{"compound": "Si(110), with one H on each top Si atom", "system": "etch step (*Si)(*SiH)SiF2 + HCl(g) → (*SiH)SiClF2 + *SiH (HCl breaking the Si-Si back bond; once the site has reacted with 1 HF), 1.25 nm² cell", "method": "transition-state theory on HSE06-D3(BJ)//r²SCAN+rVV10 with a CCSD(T) cluster correction", "remark": "r2SCAN+rVV10 missed its lab check on barriers", "log10 reaction rate (s⁻¹ per free site, from gas, 1 Torr, 25 °C)": -29.9, "log10 reaction rate (s⁻¹ per free site, from gas, 1 Torr, 250 °C)": -15.8, "log10 reaction rate (s⁻¹ per free site, from gas, 1 Torr, 600 °C)": -8.2, "log₁₀[k(25 °C)/s⁻¹] for reaction from the adsorbed complex": -23.8, "log₁₀[k(250 °C)/s⁻¹] for reaction from the adsorbed complex": -8.5}
{"compound": "amorphous SiO2 with a free OH density of 1.4 nm⁻²", "system": "etch step (*O)2SiF2 + Cl2(g) → (*O)SiClF2 + *OCl (Cl2 breaking the Si-O back bond; once the site has reacted with 1 HF), site: Si, initial bonds: F 1.58 Å, F 1.58 Å, O 1.59 Å, O 1.60 Å, bond broken: 1.59 Å, cell area: 1.45 nm²", "method": "transition-state theory on HSE06-D3(BJ)//r²SCAN+rVV10", "remark": "r2SCAN+rVV10 missed its lab check on barriers; a lower path may exist; one patch of a glass that a learned potential made; one site of one small amorphous model; the surface is metastable, as it has a lower form", "log10 reaction rate (s⁻¹ per free site, from gas, 1 Torr, 25 °C)": -47.5, "log10 reaction rate (s⁻¹ per free site, from gas, 1 Torr, 250 °C)": -26.2, "log10 reaction rate (s⁻¹ per free site, from gas, 1 Torr, 600 °C)": -14.8, "log₁₀[k(25 °C)/s⁻¹] for reaction from the adsorbed complex": -43.9, "log₁₀[k(250 °C)/s⁻¹] for reaction from the adsorbed complex": -20.1, "log₁₀[k(600 °C)/s⁻¹] for reaction from the adsorbed complex": -7.4}